Simulation summary

| Compound | Symmetry | System | Functional | Remark | Result |
|---|---|---|---|---|---|
| InGa3O6 | P-1, No. 2 | native Ga interstitial | r2SCAN with HSE06 band edges | further charges may be stable | transition level ε(3+/2+) measured from the VBM 3.63 eV; transition level ε(3+/2+) measured down from the CBM 0.13 eV; transition level ε(2+/+) measured from the VBM 3.67 eV; transition level ε(2+/+) measured down from the CBM 0.09 eV; transition level ε(+/0) measured from the VBM 3.73 eV; transition level ε(+/0) measured down from the CBM 0.03 eV |
| BaGaAlTe4 | P4/nbm | Si on Ga's site | DD-RSH-CAM | - | transition level ε(+/0) measured from the VBM 1.90 eV; transition level ε(+/0) measured down from the CBM 0.10 eV |
| Al2BiSb | I-42d, No. 122 | Bi-on-Al antisite defect | r2SCAN+rVV10 with HSE06 band edges | further charges may be stable | transition level ε(+/0) measured from the VBM 0.51 eV; transition level ε(+/0) measured down from the CBM 0.76 eV |
| Sc4As3Te | P63/mmc | (0001) surface, ending in half a plane of Te over Sc | r2SCAN | - | surface formation energy 1.0 J/m² |
| Ag2AlBSe4 | I-4 | Mg on Al's site, in the growth that favours it most | r2SCAN with HSE06 band edges | - | defect formation energy at the valence band maximum (q = 0) 0.89 eV; defect formation energy at the valence band maximum (q = -1) 1.10 eV |
| zinc-blende InP | F-43m | Si on In's site next to a vacancy of In | HSE06 | Si_In–v_In can rearrange into a lower defect; v_In can rearrange into a lower defect | association energy (Fermi level in the middle of the gap, energy released on pairing) 0.73 eV; association energy (Fermi level at the conduction band minimum, energy released on pairing) 0.94 eV |
| hexagonal delafossite CuScO2 | - | native O interstitial, in the growth environment that most promotes this defect | r2SCAN with HSE06 band edges | - | defect formation energy at the valence band maximum (q = +1) 0.37 eV; defect formation energy at the valence band maximum (q = 0) 1.01 eV; defect formation energy at the valence band maximum (q = -1) 2.65 eV; defect formation energy at the valence band maximum (q = -2) 4.93 eV |
| (10-1)-oriented KAl2Br7 surface | P2_1/c, No. 14 | terminated by a half-occupied layer of Br, with Br, a half-occupied layer of Br and AlBr beneath | r2SCAN+rVV10 | - | surface formation energy 0.1 J/m² |
| BiNbO4 | P-1 | interstitial Nb | DD-RSH-CAM | further charges may be stable | transition level ε(5+/4+) measured from the VBM 2.87 eV; transition level ε(5+/4+) measured down from the CBM 1.58 eV; transition level ε(4+/3+) measured from the VBM 3.23 eV; transition level ε(4+/3+) measured down from the CBM 1.23 eV; transition level ε(3+/+) measured from the VBM 3.36 eV; transition level ε(3+/+) measured down from the CBM 1.09 eV |
| (10-10)-oriented K6MnS4 surface | P6_3mc, No. 186 | K-terminated, with 2 K beneath | r2SCAN+rVV10 | - | sphere-integrated magnetic moment of the topmost manganese atoms 4.19 μB |
| cubic Sc2O3 | Ia-3 | vacancy of O next to a vacancy of O | r2SCAN | at or just beyond a band edge in HSE06 | transition level ε(-/2-) measured from the VBM 4.85 eV |
| Nb2Pd3Se8 | Pbam, No. 55 | native Pd interstitial, in the growth environment that most promotes this defect | r2SCAN with HSE06 band edges | further charges may be stable | defect formation energy at mid-gap 0.52 eV |
| YAG (Y3Al5O12) | - | Ta incorporated on the Y sublattice | r2SCAN with HSE06 band edges | - | ZPL (h⁺ capture at q = +1) 3.56 eV; relaxation energy for hole capture in charge state +1 0.90 eV; average phonon energy for hole capture in charge state +1 78 meV; Huang–Rhys factor (lower bound) for hole capture in the +1 charge state 11.6; classical activation barrier to radiationless hole capture at a centre of charge +1 1.96 eV; photoluminescence peak energy for radiative recombination of a valence-band hole with the defect in charge state +1 2.66 eV |
| (111)-oriented Cu2ZnO4 surface | Fd-3m, No. 227 | Cu-terminated, with Zn beneath | r2SCAN | - | E_vac − E_F 3.8 eV |
| KPdPS4 | P42/mnm | (001) surface, ending in half a plane of K over S | r2SCAN+rVV10 | - | vertical relaxation of surface potassium (negative towards the centre of the slab) -0.26 Å |
| SrMg4Ge2 | P42/mnm | (211) surface, ending in Mg over MgGe | r2SCAN | - | vertical relaxation of surface magnesium (negative towards the centre of the slab) 0.03 Å |
| chalcopyrite CuBS2 | - | native Cu interstitial | r2SCAN with HSE06 band edges | - | transition level ε(+/-) measured from the VBM 2.18 eV; transition level ε(+/-) measured down from the CBM 0.59 eV |
| beta-Ga2O3 | - | C–C defect pair (C_{O}–C_{O}) | r2SCAN | - | metastable transition level ε(3+/2+) measured from the VBM 0.14 eV; metastable transition level ε(+/0) measured from the VBM 2.08 eV; metastable transition level ε(0/-) measured from the VBM 2.05 eV |
| (010)-oriented CuIrF6 surface | P-1, No. 2 | F-terminated, with 2 F beneath | r2SCAN | - | calculated surface gap 0.29 eV |
| monoclinic HfO2 | - | S–N defect pair (S_{O}–N_{i}) | HSE06 | S_O–N_i(+6) may not be converged; S_O–N_i can rearrange into a lower defect; a level of S_O–N_i may be missing | metastable transition level ε(7+/6+) measured from the VBM 0.29 eV; metastable transition level ε(7+/6+) measured down from the CBM 5.39 eV |
| Sr2CaP2 | Ibam | C on P's site, in the growth that favours it most | r2SCAN+rVV10 with HSE06 band edges | - | defect formation energy at mid-gap 2.57 eV |
| (10-11)-oriented La6TaO12 surface | R-3, No. 148 | O-terminated, with O and La beneath | r2SCAN | - | vertical relaxation of surface oxygen (negative towards the centre of the slab) 0.02 Å |
| Cd0.625Zn0.375GeAs2 | I-42d, No. 122 | disordered solid solution | r2SCAN+rVV10 | - | E_form -0.2 eV atom⁻¹ |
| MgB4 | Pnma, No. 62 | boron–magnesium anti-site defect pair, charge: 0 | r2SCAN | ends as another defect, in which an exchanged atom lies far from the site that it was given | energy cost of swapping two nearby atoms 7.02 eV |